Simulation summary

1. Pb4Hg3S6Se (space group R3m, No. 160): DFT-PBEsol reciprocal of the direction-averaged inverse hole effective mass 0.776 mₑ